First-principles data

r2SCAN run on Ag₂HgZnCl₄ (space group I4̄2m, No. 121) finished: volumetric mass density = 4.81 g/cm3, energy above the lowest-energy combination of other phases = 112 meV/atom, cohesive energy of the solid = 2.33 eV per atom